First-principles data

Be2ZnTe3 in #169 by r2SCAN+rVV10 => shear modulus 35 GPa, Young's modulus 88 GPa
Nd2Ir2O7 in R-3 by r2SCAN => density 9.56 g/cm³, energy above competing phases 77 meV/atom
GaKPo2 in #140 by HSE06 => volume 35.2 Å³/atom
HfZr2TiC2N2 in Cmmm, (021) surface by PBEsol => work function 2.99 eV
SrBeGe in P63/mmc by r2SCAN => shear modulus 49 GPa, Young's modulus 114 GPa
BaSr2Mg6N6 in P-31m by HSE06 => computed least direct gap 2.79 eV, computed band gap with spin-orbit coupling 2.63 eV
SmHf2Rh3 in P4/mmm by r2SCAN => surface energy of the lowest termination of the easiest face 1.25 J/m², work function of the lowest termination of the easiest face 2.05 eV, share of Rh in the easiest face as seen from above 50 %
TiScMgLuO6 in #148 by r2SCAN => energy of formation -3.47 eV/atom
Al3BC in R3m by r2SCAN => energy of formation -0.15 eV/atom
Th7BiYBa23S56 in #38 by HSE06 => computed band gap with spin-orbit coupling 1.49 eV
Sr10As2Se7 in #14, V_Se^× by r2SCAN => change of the net moment by a vacancy 0.00 μB
Sn9Cd11Li18AsHS39 in #1 by r2SCAN => computed band gap 2.17 eV